Computed values

Interstitial Ru in aluminium antimonide (AlSb) was studied in DD-RSH-CAM, where its minimum Ru–Al interatomic distance in charge state +1 equals 2.62 Å, its minimum Ru–Al interatomic distance in charge state 0 equals 2.61 Å and its minimum Ru–Al interatomic distance in charge state -2 equals 2.39 Å.